Simulation summary

hexagonal Ta$_2$N (P-31m), neutral interstitial hydrogen atom, 27-atom cell; DFT (LDA); D(E) averaged from about 0.4 eV below to about 0.4 eV above E$_F$ 0.379 states/eV per atom
monoclinic HfTa$_4$C$_5$ (C2/m); DFT-PBEsol; D(E) averaged from about 0.4 eV below to about 0.4 eV above E$_F$ 0.283 states/eV per atom
rhombohedral AsP$_3$ (R-3m); PBE+D3(BJ); D(E) averaged from about 0.4 eV below to about 0.4 eV above E$_F$ 0.170 states/eV per atom; enthalpy of mixing ΔH$_{mix}$ with respect to pure R-3m arsenic and R-3m phosphorus 45.11 meV/atom
Ge-I, neutral germanium vacancy, 32-atom cell; GFN1-xTB (tight binding); D(E) averaged from about 0.4 eV below to about 0.4 eV above E$_F$ 0.294 states/eV per atom
VPt3 (Pm-3m), Fe substituting for V, 1 in 8; DFT-PBE; D(E) averaged from about 0.4 eV below to about 0.4 eV above E$_F$ 1.091 states/eV per atom; spin polarisation of the electronic states near the Fermi level 43.56 %; net μ$_{spin}$ per cell 12.76 Bohr magnetons; highest spin moment of any atom 3.332 Bohr magnetons
monoclinic NaZrAl$_4$ (Pm), mercury-on-aluminum substitution (site 1 of 4), 1 in 16; DFT-PBEsol; D(E) averaged from about 0.4 eV below to about 0.4 eV above E$_F$ 0.478 states/eV per atom
TiMoSi2 (Pmn21); DFT (r2SCAN); D(E) averaged from about 0.4 eV below to about 0.4 eV above E$_F$ 0.520 states/eV per atom
Ti6Ir7Al16 (Fm-3m), Nb substituting for Ti, 1 in 6; LAK; D(E) averaged from about 0.4 eV below to about 0.4 eV above E$_F$ 0.353 states/eV per atom